First-principles data

## CuTa2Sb3 (P-4m2)
HSE12+SOC results
density of states within about 0.2 eV of the Fermi level: 0.377 states/eV per atom

## V4CoNi4 (I4/mmm)
PBEsol results
density of states within about 0.2 eV of the Fermi level: 1.381 states/eV per atom

## WMo3 (P2/m)
PBEsol results
density of states within about 0.2 eV of the Fermi level: 0.588 states/eV per atom
mean Fermi velocity: 7.115 10⁵ m/s

## FePd2Ag (P4/mmm)
LDA results
density of states within about 0.2 eV of the Fermi level: 0.714 states/eV per atom
mean Fermi velocity: 4.491 10⁵ m/s
spin polarisation near the Fermi level: -54.66 %
largest spin moment on one atom: 2.809 μB
magnetocrystalline anisotropy (positive for an easy axis): -0.018 meV/atom
magnetocrystalline anisotropy per volume (positive for an easy axis): -0.201 MJ/m³

## MoCl3 (Pm-3m)
LDA results
density of states within about 0.2 eV of the Fermi level: 1.095 states/eV per atom
mean Fermi velocity: 4.185 10⁵ m/s

## As4Te3 (R-3m)
OFR2 results
density of states within about 0.2 eV of the Fermi level: 0.085 states/eV per atom

## ScNbMnFe (P42/mmc), (001) in-plane biaxial strain of +3%
r2SCAN results
density of states within about 0.2 eV of the Fermi level: 0.872 states/eV per atom
spin polarisation near the Fermi level: -24.43 %
largest spin moment on one atom: 3.283 μB

## VAl4 (Im-3m)
mBEEF results
remark: doubtful
density of states within about 0.2 eV of the Fermi level: 0.583 states/eV per atom